With r²SCAN, we obtain for Ca2TaMoO6 in P21/c a calculated Kane energy of the transition across the least direct gap of 0.03 eV. Calculations on V6Mg2Cu4O21 in P1 with r2SCAN+U yield a calculated Kane energy of the transition across the least direct gap of 0.00 eV, a calculated height of the onset of absorption above the band gap of 0.36 eV, a birefringence at 589 nm of 0.273 and a refractive index at 589 nm of 2.38.